Simulation summary

crystal & symmetry & case & theory & theoretical band gap [eV] \\
\hline
monoclinic SnH2Br2 & C2/c, #15 & - & r2SCANh & 4.70 \\
CsB3S5 & P1 & +3% uniaxial strain along [100] & DD-r2SCANH & 4.48 \\